With DFT (r2SCAN), we obtain for MnPd4Au2 (P1) a formation energy per atom of -0.26 eV/atom.

With r2SCAN+U, we obtain for hureaulite (Mn5(HPO4)2(PO4)2·4H2O) a pressure derivative of the band gap of 15.0 meV/GPa, a calculated hydrostatic deformation potential of the gap (dE_g/dlnV) of -1.22 eV, a calculated change in the smallest direct energy gap per unit volumetric strain of -1.44 eV, a log-log slope of magnetic moment versus volume of 0.05 and an incompressibility K of 81.5 GPa.

Calculations on Rb2CuAuO4 (Amm2) with DFT (r2SCAN) yield a VB1–VB2 splitting of 0.10 eV.

Calculations on Sr2LaPd4Ge4 (Immm) with DFT (r2SCAN) yield a CIELAB lightness L* of 77, an a* coordinate in CIELAB color space of -2, a CIELAB b* of 14 and a CIE 1976 a,b chroma of 14.

Calculations on CdPuO4(OH)2 (P1) with r2SCAN shifted to the HSE06 gap with spin–orbit coupling yield a n (λ = 589 nm, E at 61° to b) of 1.96, a n (λ = 589 nm, E at 29° to b) of 2.32 and a principal refractive index at 589 nm (axis inclined 42° to c) of 2.47.

With DFT (r2SCAN), we obtain for Mg2Pd8Te (Immm) a formation energy per atom of -0.40 eV/atom.

With DFT (r2SCAN), we obtain for Ho2CF2 (P-3m1) an elastic tensor component C11 of 244 GPa, an elastic tensor component C12 of 81.5 GPa, an elastic tensor component C13 of 89.5 GPa, an elastic tensor component C33 of 192 GPa, an elastic tensor component C44 of 94.8 GPa and an elastic tensor component C14 of 9.3 GPa.

With DFT (r2SCAN), we obtain for Eu2CdZn (P4/mmm) a volume-specific absorption cross-section σ_abs/V of a small sphere in H₂O (400–700 nm) of 24 μm²/μm³ and a volume-specific absorption cross-section σ_abs/V of a small sphere in H₂O (700–1350 nm) of 6.9 μm²/μm³.